{"compound": "LaLu5Ru4Ni2 intermetallic", "space_group": "I4/mmm, no. 139", "method": "PET-OMat-S (machine-learned potential)", "incompressibility [GPa]": 106}